Simulation summary

compound; symmetry; system; method; remark; density of states within about 0.4 eV of the Fermi level [states/eV per atom]
CuIn2S4; I41/amd; Ge substituting for In, 1 in 8; DFT-PBEsol; doubtful; 0.438